r²SCAN+rVV10 predicts that Rh(001) on a polar orthorhombic hafnia-structured ZrO2(100) substrate has a spacing of 1.54 Å. r²SCAN+rVV10 gives Ta(110) on a NiSi(011) substrate a spacing of 1.75 Å. r²SCAN+rVV10 gives Ta(110) on TeO2(100) (paratellurite structure) (remark: the interface didn't stay intact) a spacing of -0.11 Å. r²SCAN+rVV10 predicts that W(110) on an Y2O3(110) substrate has a spacing of 2.29 Å. r²SCAN+rVV10 predicts that Hf(0001) on NiSi2(111) (fluorite structure) has a spacing of 1.96 Å. r²SCAN+rVV10 predicts that Pd(111) on a BaO-terminated BaZrO3(001) substrate has a spacing of 2.50 Å. r²SCAN+rVV10 gives Ni(111) on a MgWO4(010) substrate a spacing of 2.04 Å. r²SCAN+rVV10 gives Ta(110) on an AlF3(11−20) substrate a spacing of 2.17 Å. r²SCAN+rVV10 predicts that Co(0001) on C(0001) (graphite structure) has a spacing of 3.30 Å. r²SCAN+rVV10 gives TiN(001) on a LaPO4(001) substrate a spacing of 1.93 Å. r²SCAN+rVV10 gives TiN(001) on an AlF3(11−20) substrate a spacing of 2.07 Å. r²SCAN+rVV10 gives Al(111) on Ni2Si(210) (Co2Si structure) a spacing of 1.79 Å. r²SCAN+rVV10 gives Cu(111) on a Ca-terminated CaZrO3(010) substrate a spacing of 2.32 Å. r²SCAN+rVV10 gives TiAl(101) on an AlF3(11−20) substrate a spacing of 1.65 Å. r²SCAN+rVV10 gives Ru(0001) on a MgWO4(010) substrate a spacing of 2.04 Å. r²SCAN+rVV10 gives Au(001) on TiSi-ended Ti5Si3(0001) (Mn5Si3 structure) a spacing of 1.99 Å.